Computed values

| Compound | Space group | System | Functional | Result |
|---|---|---|---|---|
| SrPb2BiAuS5 | #8 | - | HSE06 with spin-orbit coupling | overall uniaxial spin fraction at the conduction band minimum in HSE06 90 %; ΔE_valley (VBM, HSE06) 68 meV; HSE06+SOC band gap indirectness (E_dir − Eg) 0.16 eV |
| Be6GeO8 | #111 | temperature: 300, mass of: Be, mass: 24.3 | Boltzmann equation in r2SCAN, with Be's mass set to 24.3 | relative coherence contribution to the lattice thermal conductivity at 300 K (BTE, r2SCAN, one element's mass changed) 0.71 %; r2SCAN BTE 4ph share of heat-carrying phonon scattering at T = 300 K with mass substitution on one element 2.0 %; κ-weighted median phonon MFP at 300 K with mass substitution on one element (Boltzmann transport, r2SCAN meta-GGA) 107.1 nm; lattice thermal conductivity along the a axis at 300 K from the Boltzmann transport equation in r2SCAN with the atomic mass of one element changed 50.98 W/m-K; r2SCAN lattice thermal conductivity κ_lat in the b direction at 300 K from the Boltzmann transport equation with one element's mass altered 50.98 W/m-K; phonon thermal conductivity in the c direction at 300 K from the BTE with r2SCAN force constants and one element assigned a different mass 45.23 W/m-K |